Cl at the Σ13 (431)[-111] symmetric tilt grain boundary in bcc Mo, 0.99 solute atoms per nm²
functional: r²SCAN
remark: this method missed its lab check
minimum segregation energy over all sites, relative to the most stable bulk Mo site (negative if bound): -1.75 eV